Calculated properties

the reaction SiHOC(CH3)(CHC(CH3)(O))* → SiOC(CH3)(CHC(CH3)(O))* + H* on Co(0001) by rev-vdW-DF2 (remark: not checked against measurements) => reaction energy with each species adsorbed separately 0.01 eV
phenol adsorbed on fluorinated α-Al2O3(0001), with 15.3 bridging F per nm², coverage 0.73 per nm², intact by HSE06-D3//r2SCAN+rVV10 (remark: not checked against measurements) => adsorption energy (negative if bound) -0.52 eV
gas-phase reaction P(SiH3)Cl2 → PCl2 + SiH3 by a collision-limit estimate on CCSD(T)//PBE0-D3(BJ) (remark: not checked against measurements) => log10 of the upper-bound first-order rate constant (s⁻¹) in the high-pressure limit at 200 °C -9.6, log10 of the upper-bound first-order rate constant (s⁻¹) in the high-pressure limit at 300 °C -4.8, log10 of the upper-bound first-order rate constant (s⁻¹) in the high-pressure limit at 400 °C -1.4
a free-standing (-111) film of 2 cation layers cut from monoclinic (P21/c) Hf0.5Zr0.5O2, Hf and Zr in alternate planes, with 4 H2O taken up on each face per 44 Å² cell by one-shot HSE06 on r2SCAN+rVV10 orbitals and geometries (remark: not checked against measurements; some molecules are loosely bound and turn easily; sensitive to the arrangement of H) => ionisation energy change ΔIE from the bare film (bulk band-edge reference, two-face average) -1.57 eV
amorphous oxide of Ga and Zn in the atomic ratio 5:1, Ga atom (neighbours O at 1.79, 1.83, 1.91 and 1.91 Å; nearest metal Ga at 2.99 Å; 2.95 Å from the defect) at interstitial H (charge 0; as H on metal; nearest metals Zn at 1.9 Å, Ga at 2.2 Å, Ga at 2.8 Å, Ga at 2.9 Å and Ga at 3.0 Å) by r²SCAN (remark: a learned potential made the glass; this form is never the stable one in HSE06) => Ns↑ − Ns↓ in the atom's PAW sphere -0.001 electrons, p-electron spin moment of the atom within its PAW sphere -0.002 electrons, d-orbital spin population in the atom's PAW sphere 0.000 electrons
transition state of the gas-phase reaction Si(CH3)3(NHSi(CH3)3) + Si(NH2)4 → Si(CH3)3(NH2) + Si(CH3)3(NHSi(NH2)3), singlet path; second reactant: a molecular model of an amino group; surface modeled: silicon nitride by ωB97X-D3(BJ) => Si-N distance (shorter breaking bond) 1.83 Å, Si-N Mayer bond order (shorter breaking bond) 0.81, Si-N distance (longer breaking bond) 1.86 Å, Si-N Mayer bond order (longer breaking bond) 0.93, Si-N distance (shorter forming bond) 2.01 Å, Si-N Mayer bond order (shorter forming bond) 0.58
hydroxylated monoclinic HfO2(-111), with 2.3 terminal OH, 2.3 bridging OH and 2.3 H2O per nm², O atom (in CHO2; bonded to C; accepting 3 H bonds from O) of reacted HCOOH (split into CHO2 (on Hf) and H (on O)), coverage 0.76 per nm² by PBEsol ΔSCF on r2SCAN+rVV10 geometries (remark: not checked against measurements; other products may be lower) => O 1s BE shift (reference: O attached to C in HCOOH vapor) -1.98 eV
10-cation-layer rutile (P42/mnm) TiO2(001) slab in vacuum, 2×2 cell, with 2 NH3 taken up on each face per 84 Å² cell by r2SCAN+rVV10 (remark: not checked against measurements) => average cation Bader charge in cation layer 1 from the surface (averaged over both surfaces) 2.24 e, average cation Bader charge in cation layer 2 from the surface (averaged over both surfaces) 2.31 e, average cation Bader charge in cation layer 3 from the surface (averaged over both surfaces) 2.34 e, average cation Bader charge in cation layer 4 from the surface (averaged over both surfaces) 2.34 e, average cation Bader charge in cation layer 5 from the surface (averaged over both surfaces) 2.35 e